Calculated properties

[HSE06 ΔSCF on r2SCAN+rVV10 geometries] monoclinic HfO2(-111) fluorinated to 18.3 F atoms/nm², surface Hf atom (bonded to 4 F and 4 O; 2.2 Å below the adsorbate-free surface's top heavy atom) beside intact adsorbed MoF6, surface coverage 0.76 nm⁻² (remark: its lab check passed, but had no case like this; the surface is metastable, as it has a lower form; its calibration, in a metal, may not carry over; a bond of the surface opens; less sure for a transition metal in a compound): EB(Hf 4f7/2) (adsorbate-free surface E_vac = 0, calibrated to one experimental line) = 24.94 eV